According to rev-vdW-DF2, O absorbed interstitially just beneath the IrAl(110) surface with Al/Ir termination (O adlayer at 9.8 at./nm² (5 at./cell), most weakly held atom buried at its energetically preferred site no more than 2.15 Å down, rest of the layer still on the surface) has a vertical position of O above the clean surface's outermost atoms of -0.26 Å, a shortest d(O–Al) of 1.87 Å, a shortest d(O–Ir) of 2.06 Å, a d(O–O) to the nearest other atom of the adlayer of 2.45 Å and a q_Bader(O) of -1.26 e.